Computed values

Hf5ZrCoIn2 (Amm2)
functional: GGA-PBEsol
formation enthalpy: -0.25 eV per atom

In7GaSe8 (R3m, rhombohedral), 2D sheet, N = 2 layers
functional: vdW-DF
ionization potential (IP): 5.75 eV

Fe4Rh5Cu (P4/mmm, tetragonal)
functional: HSE06
near-Fermi-level density of states (DOS, window half-width ≈ 0.2 eV): 0.157 states/eV per atom
spin polarization around the Fermi energy: -5.91 %
maximum atom-resolved spin moment: 3.721 Bohr magnetons

rock-salt GaTe, tellurium-site bromine, site fraction 1/27
functional: GGA-PBEsol
substitution energy E_sub: -0.38 eV

AgHS (Aem2)
functional: r2SCAN+D3(BJ)
lattice constant a: 4.807 Å
lattice parameter b: 7.436 Å
lattice parameter c: 6.077 Å
density ρ: 4.310 g cm⁻³
avg. NN distance r_NN: 1.695 Å
average layer-to-layer distance: 4.807 Å

MgCdHgTe3 (Cm, monoclinic), mercury-site aluminum, site fraction 1/6
functional: r²SCAN
lattice constant a: 15.22 Å
lattice parameter b: 4.683 Å
lattice parameter c: 6.467 Å
average distance from the impurity site to the 4 nearest atoms: 2.658 Å
relative change in volume per atom: -0.131 %

ScAuAl (P-62c, hexagonal), neutral aluminum-on-scandium antisite, supercell of 36 atoms
functional: r²SCAN
near-Fermi-level density of states (DOS, window half-width ≈ 0.4 eV): 0.405 states/eV per atom

(110) ZrGeO4 surface (I4_1/amd, tetragonal), 4.7 Å thick layer
functional: AM05
theoretical energy band gap: 3.40 eV

(110) NaCdAs surface (F-43m, cubic), 4.6 Å thick layer
functional: HISS
theoretical energy band gap: 1.37 eV

Ti3Cu2In3 (P-62m, hexagonal)
functional: PET-OMat-S (machine-learned potential)
volume: 17.6 Å3/atom

PtTe, (101)-oriented film, ~14 Å thick, outermost Te replaced by S
functional: BEEF-vdW
conduction band minimum below the vacuum level: 5.45 eV

MnFeIr2Co2Ga2 (P-4m2, tetragonal), iron-site chromium, site fraction 1/4
functional: GGA-PBEsol
near-Fermi-level density of states (DOS, window half-width ≈ 0.4 eV): 0.551 states/eV per atom
spin polarization around the Fermi energy: 49.62 %
total magnetization of the cell: 34.27 Bohr magnetons
maximum atom-resolved spin moment: 3.081 Bohr magnetons